Calculations on perovskite BaZrO3 with 2 Hf for Zr in 8 formula units (one quasi-random cell, stress-free, space group Cmcm, pseudocubic axes a ≤ b ≤ c) with LDA (remark: the same calculation in PBEsol on the r2SCAN+rVV10 structure missed its lab check; its symmetry isn't settled) yield a high-frequency dielectric constant along a of 4.87, an ε^∞_bb of 4.89 and an ε∞ along c of 4.89. Calculations on inward diffusion of P at the Si-terminated C49-TiSi2(021) surface (axes a < c < b, 1.2 P atoms/nm², from its most stable site up to 2.37 Å deep to that 2.37 to 4.73 Å deep) with BEEF-vdW on rescaled rev-vdW-DF2 geometries (remark: not checked against measurements; the real surface would probably be partly covered by its own adatoms; a host atom moved far off its site; metastable, as a structure with a displaced host atom lies over 1 eV lower; the saddle leads to a state with a displaced host atom; not the effective barrier, as the route passes a lower minimum that would trap the atom) yield a transition-state energy relative to the initial state, excluding zero-point energy of 1.99 eV. With ωB97M-V/SMD//B3LYP-D4, we obtain for the second intermediate in the aqueous cleavage of the In-As bond of In(OH)2(H2O)-AsH2 (a cluster model of InAs) by HF (2 further explicit waters, etchant at 1 mol/L, a path on which the metal first binds the new group; at this point: with the bond whole and a new group other than water on the metal) a WBI of the In–As bond to the leaving group of 0.45, an intrinsic atomic orbital partial charge on the central indium atom of 1.48 e, an IAO charge q(As) of the leaving atom of 0.28 e and an In-F Wiberg bond order (new bond) of 0.40. With transition-state theory on ωB97M-V//r2SCAN+rVV10, we obtain for the ligand transfer F* + Hacac → acac* + HF, which hands acac to the added Hf atom (originally bonded to 6 F) on HfF₄(100) plus one HfF₄ unit (surface unit cell of 1.52 nm²) (remark: r2SCAN+rVV10 missed its lab check on barriers; a higher saddle may lie on the way; a lower path may exist) a log10 of the surface reaction rate constant in s⁻¹ at 150 °C, from the adsorbed state of -8.5, a log10 of the surface reaction rate constant in s⁻¹ at 250 °C, from the adsorbed state of -4.4 and a log10 of the surface reaction rate constant in s⁻¹ at 350 °C, from the adsorbed state of -1.6. Calculations on the reaction GeH3SiH3(g) → GeH2SiH3* + H* (dissociative adsorption) at the two atoms of one dimer (bare Si and bare Si) on otherwise Cl-passivated Si(001)-(2 × 1) surface (2.36 nm² surface cell) with r2SCAN+rVV10 (remark: its k-points omit Γ, so the gap may be too wide) yield a pre-reaction HOMO level of the slab relative to E_vac of -6.07 eV and a lowest unoccupied eigenvalue of the slab prior to the step (E_vac = 0) of -4.90 eV. With r2SCAN+rVV10, we obtain for the reaction Sn-O + H2 → Sn-H + H-O of one molecule with one Sn-O bond in amorphous ZnSnO3 (at one 2.09 Å bond picked as typical, with the attacked Sn bonded to 6 O, and the leaving O to 2 Sn and 1 Zn at angles of 98° and 108° to the bond, in the product) (remark: a learned potential made the glass; other bonds change too; reducing the cations instead may be far more favourable) a Sn···O separation of the attacked centre and the leaving atom of 3.00 Å, a Sn–H attack distance (target atom to the attacking atom of the molecule) of 1.71 Å, a r(attacking H···transferred H) of 1.19 Å and a distance d(O–H) between the leaving and transferred atoms of 0.99 Å. With HSE06 on r2SCAN geometries, we obtain for an In atom (bonded to 6 O; 3.51 Å from the defect) at an O vacancy holding two H (charge +2; as one H on metal and a hydroxyl; the missing O was bonded to 2 In and 2 Ga; nearest metals Ga at 1.7 Å, In at 2.3 Å, In at 2.4 Å, Ga at 2.6 Å and In at 3.5 Å) in amorphous InGaZnO_x (In/Ga/Zn molar ratio 3/2/1) (remark: such values missed their lab check, which had only other elements; a learned potential made the glass) a ¹¹⁵In nuclear quadrupole coupling constant (C_Q) of 166 MHz. Calculations on solid Lu(C11H24N3)(C5H5)2 (C11H24N3 has SMILES CC(C)[N-]C(=NC(C)(C)C)NC(C)C) (molecular crystal, space group Pbca, 8 formula units per primitive cell, hypothetical packing copied from the Yb analogue) with rev-vdW-DF2 yield a mean r(Lu–N) of 2.240 Å, a mean r(Lu–C) of 2.612 Å, a min. intermol. C-H dist. of 2.69 Å, an intermolecular d_min(H···H) of 2.13 Å and an intermolecular d_min(C···C) of 3.48 Å.